First-principles data

[PBEsol] W₂TiMoO₈ [Cm]: density of states within about 0.4 eV of the Fermi energy = 0.282 states/eV per atom
[SCAN] NbSi₂C₃ [P3m1], neutral Nbᵢ defect, 24-atom host supercell: density of states within about 0.4 eV of the Fermi energy = 0.233 states/eV per atom
[r2SCAN+D3(BJ)] MoTe2 [P21/m], neutral Te vacancy (site 1 of 4), 24-atom cell: density of states within about 0.4 eV of the Fermi energy = 0.370 states/eV per atom
[PBEsol] cubic Laves phase HfZn₂ (remark: doubtful): density of states within about 0.4 eV of the Fermi energy = 0.896 states/eV per atom
[PBEsol] rock-salt YSe [Fm-3m], P substituting for Se, 6.25% P: density of states within about 0.4 eV of the Fermi energy = 0.493 states/eV per atom
[LDA] Ta₂NbGe₆ [C222]: density of states within about 0.4 eV of the Fermi energy = 0.339 states/eV per atom
[PBE] PdCd₃ [Pm-3m], Pt_{Pd} defect, 1 out of 8: density of states within about 0.4 eV of the Fermi energy = 0.323 states/eV per atom
[PBE] MoAl₅ [C2/c], Ge_{Al} defect (next to 10 Al and 2 Mo), 1 out of 30: density of states within about 0.4 eV of the Fermi energy = 0.288 states/eV per atom